At the PET-MAD-S 1.6+D3(BJ) (machine-learned potential) level, GaBP2 (R3m) shows a lowest optical phonon frequency at Γ (imaginary shown as negative) of 132.0 1/cm.

According to SCAN+rVV10, CdI2-type HfSe2 (-0.5% uniaxial strain along [0001]) has an elastic strain energy of 0.134 meV per atom and a longitudinal stress in uniaxial tension (+) or compression (−) of -0.185 GPa.

According to DFT-LDA, MgRu2B2 (P4/mbm) has a mean atomic volume of 10 Å³ per atom.

At the rVV10 level, Sb3S2 (I4/mmm) shows a mean atomic volume of 26 Å³ per atom.

According to r2SCAN meta-GGA, NaInRuH6 (P312) has a bulk modulus of 44 GPa.

At the r2SCAN meta-GGA level, K3SbS2Se2 (Fmm2) shows a density of 3.070 g/cc, a mean nearest-neighbour distance of 2.695 Å, a lattice parameter along the a axis of 10.53 Å, a cell length b of 11.78 Å, a c-axis lattice parameter of 8.046 Å and an average distance from K to its 6 nearest neighbors of 3.361 Å.

According to CHGNet 0.3.0 (machine-learned potential), CrB-type YSi (Cmcm) (-1.5% uniaxial strain along [010]) has a mean atomic volume of 22 Å³ per atom.

According to DFT (PBEsol), Fr2TlGaCl6 (Fm-3m) (on the lattice of Fr2TlInCl6) (remark: without LO-TO splitting) has a maximum zone-center phonon frequency (no LO-TO splitting) of 261 1/cm.

According to DFT (PBEsol), BaAu2SnSe4 (I222) (remark: doubtful) has an average κ_L at 300 K of 0.549 W/m-K and a mean κ_lat of the monoisotopic crystal at T = 300 K of 0.550 W/m-K.

At the SevenNet-0 (machine-learned potential) level, Cr3Ge (Pm-3m) shows a lowest optical phonon frequency at Γ (imaginary shown as negative) of -91.58 1/cm.

At the r²SCAN+rVV10 level, GeSe2 (P4_12_12) shows a mean atomic volume of 27 Å³ per atom.

At the r2SCAN meta-GGA level, Mg2ZnO3 (Cc) (-1.2% biaxial strain in the (001) plane) shows an elastic strain energy of 2.864 meV per atom and a mean in-plane stress (negative in compression) of -3.271 GPa.

At the evGW@r²SCAN level, GaPOS3 (P1) (-2.4% uniaxial strain along [001]) shows a calculated smallest direct gap of 5.445 eV.

At the HISS+SOC level, RaCd2Sb2 (P-3m1) shows a calculated smallest direct gap of 0.512 eV.

According to WC, Cu4SnBi (F-43m) has a heat of formation of 0.1 eV per atom.

According to r2SCAN meta-GGA, CdHgSTe (R3m) (-1.2% biaxial strain in the (10-10) plane) has a lattice parameter along the a axis of 4.442 Å, a c-axis lattice parameter of 42.66 Å, a density of 6.545 g/cc, a mean nearest-neighbour distance of 2.634 Å, a minimum first-shell distance around Hg of 2.632 Å and a distance from Hg to its farthest first-shell neighbor of 2.829 Å.

At the r2SCAN meta-GGA level, Cd2AuAg6Zn3 (C2/m) shows an average distance from Au to its 12 nearest neighbors of 2.868 Å and an average distance from Cd to its 12 nearest neighbors of 2.896 Å.

According to WC, Mg4SbAs7 (P1) has a heat of formation of -0.2 eV per atom.

At the r2SCAN meta-GGA level, CdHgZnS3 (Cm) (remark: without LO-TO splitting) shows a maximum zone-center phonon frequency (no LO-TO splitting) of 311 1/cm.

According to r2SCAN meta-GGA, Hf3Rh2Pt (P4/mmm) has a direction-averaged ω_p of 6.285 eV, an intraband plasma frequency ω_p (E ∥ ab) of 6.593 eV, an intraband plasma frequency ω_p (E ∥ c) of 5.620 eV, an orientation-averaged ρλ product of 7.401 10⁻¹⁶ Ω m², an ab-plane ρ × λ of 6.733 10⁻¹⁶ Ω m² and a ρλ product along [001] of 9.233 10⁻¹⁶ Ω m².

According to DFT (PBEsol), Rb2InBiBrCl5 (P1) has a mean high-frequency relative permittivity of 4.238 and a n_∞ (orientational average) of 2.059.

According to r²SCAN+rVV10, Sb2Se (P4/nmm) has a heat of formation of 0.1 eV per atom.

At the v2-sregTM level, TiIrCu (Cmcm) (at 7.5 GPa) shows a DOS near E_F (about ±0.2 eV) of 0.469 states/eV per atom.

At the DFT-LDA level, MgZn4SSe4 (I-4m2) (+1% uniaxial strain along [001]) shows a calculated smallest direct gap of 1.659 eV.